compound  space group  case  functional  remark  result
Co5Fe2  C2/m  -  r²SCAN  -  largest atomic moment 3.00 μB; magnetisation 2.26 T; size of the spin polarisation at Fermi level 62 %; lead of parallel spins over the best other order 165 meV per magnetic atom
AuYBaSe3  Cmcm  neutral vacancy on the Se sublattice, Se-rich regime  HSE06  -  formation energy 1.80 eV
InAuI4  C2/c  -  HSE06  -  calculated band gap 2.76 eV
sodium cerium molybdate  I-4  -  r²SCAN  -  bulk modulus 72 GPa
Tl2Ti4O9  C2/m  -  HSE06  -  formation energy -2.71 eV/atom
Mg3PdAl4(HPO4)4(PO4)4·8H2O  P1  -  r²SCAN  -  bulk modulus 42 GPa
Al4Ag8Sr  I4/mmm  -  r2SCAN+rVV10  -  density 7.55 g/cm³; energy above competing phases -5 meV/atom; cohesive energy 3.42 eV/atom; states at Fermi level 0.28 per eV per atom
CuV3O8  C2/m  -  HSE06  -  calculated band gap 2.24 eV
FeKH4P4O14  P-1  -  r2SCAN+rVV10  -  volume 11.2 Å³/atom
Dion–Jacobson perovskite Nb3Sr2RbO10  -  -  HSE06  -  calculated band gap 2.91 eV
ScMn3Bi4O12  C2  -  HSE06  -  volume 12.8 Å³/atom
In3Ba9O2  P-3m1  -  r2SCAN+rVV10  the magnetic order is undecided  largest atomic moment 0.17 μB; magnetisation 0.01 T; size of the spin polarisation at Fermi level 40 %
Y2Ir2Ga  Immm  neutral Ga vacancy  r²SCAN  -  change of the net moment by a vacancy 0.00 μB
SnPd2Lu2  P4/mbm  (211) surface plane  r²SCAN  -  surface energy 1.21 J/m2
SrLi2GeSe4  I-42m  -  HSE06+D3  -  magnetic moment 0.00 μB/atom
ZnPtTb2  P2_1/m  (111) surface plane  r²SCAN  -  work function 3.38 eV